Calculated properties

With LDA on r2SCAN+rVV10 geometries, we obtain for bulk zinc blende (F-43m) ZnO (remark: not checked against measurements) an energy relative to the bulk wurtzite (P63mc) phase of 13.2 meV per cation.